Computed values

formula; space group; system; theory; remark; result; measured
orthorhombic Ti4NiC2; Cmcm; -; DFT (r2SCAN); -; N(E) within ~0.4 eV of E_F 0.542 states/eV per atom; -
orthorhombic Mg3SiGe; Pmc2_1; -; TM; -; formation enthalpy -0.14 eV atom⁻¹; -
Y5HfP6; C2/m; (010) surface, 17.6 Å film; hybrid DFT (HSE06); doubtful: it includes the strain energy of another functional's geometry; specific surface energy 1.51 J m-2; -
monoclinic CrPd2O6; C2/m; sheet, layer number N = 1; r2SCAN+rVV10; -; E_vac − E_F 7.70 eV; -
triclinic MgPb5S2Se4; P-1; -; DD-r2SCANH; -; "computed largest E_g near the Fermi energy 1.186 eV; computed energy gap between occupied and unoccupied states 1.186 eV"; -
NbV5CoRh; Pmm2; -; PET-OMat-S (machine-learned potential); -; "aggregate shear-wave velocity V_S 3.422 km s⁻¹; θ_D from elastic constants 475.0 K"; -
monoclinic Y5SbSe4; C2/m; P dopant on a Se site (PSe) (site 2 of 2), 1 out of 20; r2SCAN+SOC; doubtful: it includes the strain energy of another functional's geometry; energy of substitution -0.35 eV; -
B20 NiSi; P213; (001) surface, 6.7 Å film; DFT-LDA; -; E_vac − E_F 4.78 eV; NiSi (Pnma): work function 4.82 eV
chalcopyrite AgInTe2; -; Bi dopant on a Te site (BiTe), 1 out of 16; DFT (r2SCAN); -; "M_tot per cell 1 μB; maximum site-projected spin moment 0.305 μB"; -
tetragonal SrIr2As2; I4/mmm; Al dopant on an As site (AlAs), 1 out of 10; DFT (r2SCAN); -; N(E) within ~0.4 eV of E_F 0.385 states/eV per atom; -
trigonal TiNi2Si6; P-3m1; -; DFT (r2SCAN); -; N(E) within ~0.4 eV of E_F 0.341 states/eV per atom; -
tetragonal La5In3; I4/mcm; (100)-oriented surface, 12.7 Å slab; vdW-DF-C09; -; E_vac − E_F 2.63 eV; -
La8P4Se2S; C2/m; -; DFT (r2SCAN); -; "N(E) within ~0.4 eV of E_F 0.547 states/eV per atom; Hill shear modulus 39.10 GPa; modulus of elasticity (Hill average) 98.49 GPa; E_mix (ref. La8P4S3 and La8P4Se3, both C2/m) 6.464 meV atom⁻¹; Poisson's ratio ν_H in the Hill approximation 0.259; longitudinal acoustic velocity (polycrystalline average) 4.725 km s⁻¹"; -
tetragonal Zr2Nb2Pd; I4/mmm; -; DFT (PBEsol); -; formation enthalpy -0.31 eV atom⁻¹; -
C14 Laves phase ScTc2; -; neutral Tc vacancy (VTc) (6-fold site), 36 atoms per supercell; r2SCAN+SOC; -; N(E) within ~0.4 eV of E_F 0.884 states/eV per atom; -
cubic LiSr4Bi3O12; Im-3m; -; TASK; -; average electron effective mass 0.42 m₀; -
Fe2HfF8; I-42m; (110) surface, 3.5 Å film; PBEsol+U; doubtful: the run may have ended in a false, metastable or unconverged electronic or spin state; EA 5.08 eV; -
tetragonal NbPt5Pd2; I4/mmm; Mo dopant on a Nb site (MoNb), 1 out of 5; optB86b-vdW; -; N(E) within ~0.4 eV of E_F 0.961 states/eV per atom; -
tetragonal Y2RuIr3Ga4; P-4m2; neutral Ir on the Ga site (IrGa) (site 1 of 3), 30-site supercell, all Δμ = 0 relative to the elemental phases; hybrid DFT (HSE06); doubtful: it includes the strain energy of another functional's geometry; defect formation energy 1.94 eV; -
trigonal VMo3Ga2C2; P3m1; neutral Ga on the vanadium site (Ga_{V}), 32 atoms per supercell; r2SCAN+D3(BJ)+SOC; -; N(E) within ~0.4 eV of E_F 0.529 states/eV per atom; -
Sc2IrCrO8; Cmmm; -; r2SCAN-L; -; "N(E) within ~0.4 eV of E_F 0.351 states/eV per atom; spin polarization near the Fermi level 48.18 %; maximum site-projected spin moment 1.517 μB"; -
orthorhombic SrLaAgSTe2; Cmcm; (010)-oriented surface, 14.4 Å slab; r2SCAN+D3(BJ)-ATM; -; specific surface energy 0.67 J m-2; -
orthorhombic NbW2MoS8; Pmm2; -; optB88-vdW; -; N(E) within ~0.4 eV of E_F 0.291 states/eV per atom; -
rhombohedral Y3Se2; R-3c; -; PET-OMAD-S (machine-learned potential); -; V/N 26.3 Å3/atom; -